compound	symmetry	system	functional	result
Rb2NiSb2	-	(100) film, slab thickness of about 7 Å, indexed in the ordered cell, Sb atoms nearest the surface replaced with P	HSE06	computed bandgap 1.50 eV
RhPtGe	F-43m, no. 216	Co_Rh center, substitution level 1/8	SevenNet-l3i5 (machine-learned potential)	ΔE_sub 0.81 eV
Ru4Pd4SbAs3	P-43m, no. 215	-	r2SCAN+SOC	density of states N(E) averaged over approximately EF ± 0.4 eV 0.542 states/eV per atom; enthalpy of mixing ΔH_mix from the F-43m end members RuPdSb and RuPdAs 11.45 meV atom⁻¹
Cu3Al	P63/mmc, no. 194	neutral Al_Cu center, periodic cell with 24 atoms	PBEsol	density of states N(E) averaged over approximately EF ± 0.4 eV 0.298 states/eV per atom
(11-20)-oriented LaNiO6I surface	P312, no. 149	film 7.8 angstroms in thickness	HSE06	surface energy 1.56 J m-2
Ba4Na4SeS3F4	I4mm	-	PBEsol	electron band mass 0.36 m_e
LaTlSeTe	R3m	-	HSE06	computed widest band gap in the vicinity of the Fermi level 1.894 eV; computed electronic gap between occupied and empty levels 1.894 eV
BeCd2HgTe4	I-42m	-	MACE-MPA-0 (machine-learned potential)	bulk modulus B0 39 GPa
CuB2C8N8 (copper(II) tetracyanoborate)	C2/m, no. 12	sheet, 1 monolayer	SOGGA	electron affinity χ 7.85 eV
Ag2In2SSe3	C2, no. 5	-	PBEsol	bulk modulus B0 53 GPa
YScCTe	P63mc, no. 186	-	r2SCAN	unit-cell parameter a 3.733 Å; unit-cell parameter c 13.52 Å
HfRhPtIn	I-4m2	(100) surface, 8.4 Å film	MACE-MPA-0 (machine-learned potential)	surface energy 1.36 J m-2